[DD-r2SCAN] diamond cubic Si (space group Fd-3m), Pt on Si's site next to interstitial F, in its lowest form at each charge: relaxation volume (charge +1, Fermi level at the valence band top) = 7.0 Å³, relaxation volume (charge +1, Fermi level at the conduction band bottom) = 4.3 Å³, slope of the formation energy with tensile biaxial strain in the (001) plane (charge +1, Fermi level at the valence band top) = -55 meV/%, slope of the formation energy with tensile strain under uniaxial stress along [110] (charge +1, Fermi level at the valence band top, minimum over orientations) = -85 meV/%, slope of the formation energy with tensile strain under uniaxial stress along [110] (charge +1, Fermi level at the valence band top, maximum over orientations) = 34 meV/%
[r2SCAN] monoclinic zirconium dioxide, Y_Zr–Ge_Zr center, in its lowest form at each charge (remark: not checked against measurements): relaxation volume (charge -1, Fermi level at the valence band top) = 4.1 Å³, relaxation volume (charge -1, Fermi level at the conduction band bottom) = 3.9 Å³, slope of the formation energy with tensile biaxial strain in the (001) plane (charge -1, Fermi level at the valence band top) = 50 meV/%, slope of the formation energy with tensile strain under uniaxial stress along [100] (charge -1, Fermi level at the valence band top) = -56 meV/%
[DD-r2SCAN] m-hafnia, point defect Fe_i, in its lowest form at each charge (remark: not checked against measurements): relaxation volume (charge +3, Fermi level at the valence band top) = 6.2 Å³, relaxation volume (charge +3, Fermi level at the conduction band bottom) = 9.9 Å³
[r2SCAN] zinc-blende InP (space group F-43m), interstitial K, in the lowest form on its migration path (remark: this method missed its lab check): relaxation volume (charge +1, Fermi level at the valence band top) = 26.8 Å³, relaxation volume (charge +1, Fermi level at the conduction band bottom) = 40.5 Å³
[DD-r2SCAN] magnesium oxide (space group Fm-3m), N_O–Li_Mg center, in its lowest form at each charge (remark: not checked against measurements): relaxation volume (charge +3, Fermi level at the valence band top) = 14.5 Å³, relaxation volume (charge +3, Fermi level at the conduction band bottom) = 45.6 Å³
[HSE06] wurtzite gallium nitride (space group P63mc), Ga_i–As_N center, in its lowest form at each charge (remark: not checked against measurements): relaxation volume (charge +3, Fermi level at the valence band top) = 31.7 Å³, relaxation volume (charge +3, Fermi level at the conduction band bottom) = 50.0 Å³, slope of the formation energy with tensile biaxial strain in the (001) plane (charge +3, Fermi level at the valence band top) = -655 meV/%, slope of the formation energy with tensile strain under uniaxial stress along [100] (charge +3, Fermi level at the valence band top, minimum over orientations) = -235 meV/%, slope of the formation energy with tensile strain under uniaxial stress along [100] (charge +3, Fermi level at the valence band top, maximum over orientations) = -216 meV/%
[DD-r2SCAN] zinc-blende GaAs (space group F-43m), Se on As's site next to a vacancy of Ga, in its lowest form at each charge (remark: the spin is unsure): relaxation volume (charge 0) = -10.0 Å³, slope of the formation energy with tensile biaxial strain in the (001) plane (charge 0) = 54 meV/%, slope of the formation energy with tensile strain under uniaxial stress along [110] (charge 0, minimum over orientations) = 1 meV/%, slope of the formation energy with tensile strain under uniaxial stress along [110] (charge 0, maximum over orientations) = 52 meV/%
[DD-r2SCAN] low quartz (silica), Vac_Si–P_Si center, in its lowest form at each charge (remark: depends on the cell's size; not checked against measurements): relaxation volume (charge 0) = -10.5 Å³
[r2SCAN] disilicon dinitride oxide (space group Cmc21), Vac_O–N_O center, in its lowest form at each charge (remark: not checked against measurements): relaxation volume (charge 0) = -5.5 Å³
[r2SCAN] 4H-silicon carbide, Vac_Si–C_Si center, in its lowest form at each charge (remark: the spin is unsure; not checked against measurements): relaxation volume (charge -2, Fermi level at the valence band top) = -6.0 Å³, relaxation volume (charge -2, Fermi level at the conduction band bottom) = -6.8 Å³, slope of the formation energy with tensile biaxial strain in the (001) plane (charge -2, Fermi level at the valence band top) = 269 meV/%, slope of the formation energy with tensile strain under uniaxial stress along [100] (charge -2, Fermi level at the valence band top, minimum over orientations) = 103 meV/%, slope of the formation energy with tensile strain under uniaxial stress along [100] (charge -2, Fermi level at the valence band top, maximum over orientations) = 116 meV/%
[r2SCAN] tantalum hemicarbide (space group P-3m1), V_Ta–B complex, B next to 1 C and 4 Ta (remark: rough, from a coarse k-mesh): relaxation volume = -1.7 Å³
[r2SCAN] Ni3Al (space group Pm-3m), He migration by the interstitial mechanism, at the highest saddle for diffusion in three dimensions, He next to 1 Ni and 1 Al (remark: run without spin, though r2SCAN would give the crystal moments; rough, from a coarse k-mesh): relaxation volume = 8.9 Å³
[HSE06] HZO (space group Pc), W_Hf–N_O center, an ordered alloy, in its lowest form at each charge (remark: not checked against measurements): relaxation volume (charge 0) = 1.8 Å³
[r2SCAN] rhombohedral perovskite LAO, point defect Sb_Al, in its lowest form at each charge (remark: rough, as the host's stress is far from linear; not checked against measurements): relaxation volume (charge +2, Fermi level at the valence band top) = 11.9 Å³, relaxation volume (charge +2, Fermi level at the conduction band bottom) = 10.0 Å³, slope of the formation energy with tensile biaxial strain in the (001) plane (charge +2, Fermi level at the valence band top) = -242 meV/%, slope of the formation energy with tensile strain under uniaxial stress along [100] (charge +2, Fermi level at the valence band top) = -54 meV/%
[PBEsol] zircon (ZrSiO4), point defect Ru_i, in the lowest form on its migration path (remark: a rival form or path lies close; not checked against measurements): relaxation volume (charge +1, Fermi level at the valence band top) = 8.7 Å³, relaxation volume (charge +1, Fermi level at the conduction band bottom) = 12.9 Å³
[r2SCAN] cubic Y2O3 (space group Ia-3), Si on Y's site next to Si on Y's site, in its lowest form at each charge (remark: not checked against measurements): relaxation volume (charge +2, Fermi level at the valence band top) = -26.0 Å³, relaxation volume (charge +2, Fermi level at the conduction band bottom) = -17.3 Å³, slope of the formation energy with tensile biaxial strain in the (001) plane (charge +2, Fermi level at the valence band top, minimum over orientations) = 112 meV/%, slope of the formation energy with tensile biaxial strain in the (001) plane (charge +2, Fermi level at the valence band top, maximum over orientations) = 338 meV/%, slope of the formation energy with tensile strain under uniaxial stress along [110] (charge +2, Fermi level at the valence band top, minimum over orientations) = -17 meV/%, slope of the formation energy with tensile strain under uniaxial stress along [110] (charge +2, Fermi level at the valence band top, maximum over orientations) = 155 meV/%